Computed values

Q: What does DD-PBE0 on HSE06 geometries give for the beryllium–phosphorus complex (Be_Si–P_C) in 4H-SiC (4H polytype, charge 0, spin 1/2, on the hexagonal site of Si and the quasi-cubic site of C, about C1 symmetry, nucleus: C with 1 Be at 1.85 Å and 3 Si at 1.86 to 1.88 Å, 2.91 Å from the atom with the most spin)?
A: The ¹³C isotropic hyperfine parameter a_iso is 30.2 MHz, the dipolar ¹³C hyperfine coupling constant T (A∥ = a_iso + 2T) is 16.9 MHz and the Voronoi spin population of the atom is 0.167 electrons.

Q: What does r²SCAN on HSE06 geometries give for a substitutional zirconium atom (Zr_C) in diamond (C) (charge -1, spin 1/2, about D2d symmetry, nucleus: C with 4 C at 1.51 to 1.54 Å, 5.07 Å from the atom with the most spin, mean of 8 alike) (remark: in a test radical the isotropic part was over 25% off the all-electron value)?
A: The ¹³C isotropic hyperfine parameter a_iso is 5.62 MHz and the dipolar ¹³C hyperfine coupling constant T (A∥ = a_iso + 2T) is -0.01 MHz.